Simulation summary

Compound, Space group, Method, Result
Ba2BiFeS5, Pnma, r²SCAN+rVV10, "number of 5p electrons per barium atom in filled states 6.0; barium 5p band centre (filled states only, valence band top at zero) -12.11 eV; number of 6s electrons per bismuth atom in filled states 1.9; bismuth 6s band centre (filled states only, valence band top at zero) -10.08 eV; number of 6p electrons per bismuth atom in filled states 2.2; number of 3d electrons per iron atom in filled states 6.2"
VPd₃Au₂, No. 65, r²SCAN, number of 3d electrons per vanadium atom in filled states 3.7; EF-referenced center of mass of the occupied V 3d partial DOS -1.86 eV; number of 4d electrons per palladium atom in filled states 9.3; EF-referenced center of mass of the occupied Pd 4d partial DOS -2.86 eV; number of 5d electrons per gold atom in filled states 9.7; EF-referenced center of mass of the occupied Au 5d partial DOS -4.36 eV
hungchaoite (MgB₄O₅(OH)₄·7H₂O), -, r²SCAN+rVV10, "number of 1s electrons per hydrogen atom in filled states 0.4; hydrogen 1s band centre (filled states only, valence band top at zero) -6.41 eV; number of 2p electrons per boron atom in filled states 1.1; boron 2p band centre (filled states only, valence band top at zero) -4.85 eV; number of 2p electrons per oxygen atom in filled states 5.0; oxygen 2p band centre (filled states only, valence band top at zero) -3.18 eV"
Hf4Zr2In3C3, C2/c, r²SCAN, number of 5d electrons per hafnium atom in filled states 2.9; EF-referenced center of mass of the occupied Hf 5d partial DOS -2.69 eV; number of 4d electrons per zirconium atom in filled states 2.9; EF-referenced center of mass of the occupied Zr 4d partial DOS -2.50 eV; number of 5s electrons per indium atom in filled states 1.2; EF-referenced center of mass of the occupied In 5s partial DOS -5.35 eV
ScCuGe, No. 189, r²SCAN, number of 4p electrons per germanium atom in filled states 3.5; EF-referenced center of mass of the occupied Ge 4p partial DOS -3.10 eV
SbO2F, C2/c, r²SCAN, "number of 2p electrons per fluorine atom in filled states 5.6; fluorine 2p band centre (filled states only, valence band top at zero) -4.59 eV"
KHoMo₂O₈, No. 60, r²SCAN, "number of 3p electrons per potassium atom in filled states 6.0; potassium 3p band centre (filled states only, valence band top at zero) -10.84 eV; number of 5d electrons per holmium atom in filled states 1.1; holmium 5d band centre (filled states only, valence band top at zero) -2.98 eV; number of 4d electrons per molybdenum atom in filled states 3.4; molybdenum 4d band centre (filled states only, valence band top at zero) -3.79 eV"
YZrZn₁₇, No. 160, r²SCAN, number of 4d electrons per yttrium atom in filled states 3.1; EF-referenced center of mass of the occupied Y 4d partial DOS -2.28 eV; number of 4d electrons per zirconium atom in filled states 3.8; EF-referenced center of mass of the occupied Zr 4d partial DOS -1.93 eV; number of 3d electrons per zinc atom in filled states 10; EF-referenced center of mass of the occupied Zn 3d partial DOS -7.93 eV